First-principles data

Task: estimate the DFT-r2SCAN result for lutetium indium gallium nitride (LuIn₄GaN₆) (C2/m).
Answer: electron effective mass m* 0.10 m_e

Q: What does DFT-r2SCAN give for RaAuSeF (P4/nmm)?
A: The electron effective mass m* is 0.21 m_e.

Q: What does DFT-r2SCAN give for scandium yttrium gallium nitride (ScY₃Ga₂N₆) (P3m1)?
A: The electron effective mass m* is 0.21 m_e.

Q: What does DFT-r2SCAN give for La₂CN₂O₂ (P3̄m1) (remark: doubtful)?
A: The electron effective mass m* is 1.40 m_e.